With r2SCAN, we obtain for KAlS$_2$ [I$\bar{4}$m2, #119] an a of 3.661 Å, a unit-cell edge length c of 13.49 Å, a mass per unit volume of 2.391 g/cm^3 and an avg. NN distance r$_{NN}$ of 2.528 Å.